r2SCAN run on rhombohedral ScSbCr₂O₆ (R3) (remark: not the ground state; without LO-TO splitting) finished: highest Γ-point phonon frequency = 675 cm⁻¹
PBEsol run on half-Heusler TiCoAs (remark: without LO-TO splitting) finished: highest Γ-point phonon frequency = 294 cm⁻¹
PET-OMat-S (machine-learned potential) run on orthorhombic ordered Ni₃Sb₀.₅As₀.₅ (Cmmm) (remark: without LO-TO splitting) finished: highest Γ-point phonon frequency = 272 cm⁻¹
r2SCAN run on GaAl4P2As3 (I-4m2), -0.75% uniaxial strain along [110] (remark: without LO-TO splitting) finished: highest Γ-point phonon frequency = 442 cm⁻¹
optB86b-vdW run on 1T-HfSe₂, sheared by +4.5% between the [1-100] and [0001] axes (remark: without LO-TO splitting) finished: highest Γ-point phonon frequency = 216 cm⁻¹
r²SCAN+D3(BJ) run on Hf2SnS3Se3 (P3m1) (remark: without LO-TO splitting) finished: highest Γ-point phonon frequency = 350 cm⁻¹
HISS run on orthorhombic RuB₂ (Pmmn), biaxially strained by -1% in the (100) plane (remark: without LO-TO splitting) finished: highest Γ-point phonon frequency = 881 cm⁻¹
PBEsol run on triclinic Cu₂GaAlOSe₃ (P1) (remark: without LO-TO splitting) finished: highest Γ-point phonon frequency = 639 cm⁻¹
HISS run on tetragonal ZnGa₂SiAs₄ (I-42m), biaxially strained by -2% in the (100) plane (remark: without LO-TO splitting) finished: highest Γ-point phonon frequency = 423 cm⁻¹
PBEsol run on rhombohedral PbLa₂SnO₆ (R3) (remark: without LO-TO splitting) finished: highest Γ-point phonon frequency = 554 cm⁻¹
PBEsol run on monoclinic Cd₃PBrI₂ (Pm), uniaxial strain ε = +1.5% along [010] (remark: without LO-TO splitting) finished: highest Γ-point phonon frequency = 344 cm⁻¹
r2SCAN run on rhombohedral CsYIn₂Br₆ (R3) (remark: without LO-TO splitting) finished: highest Γ-point phonon frequency = 177 cm⁻¹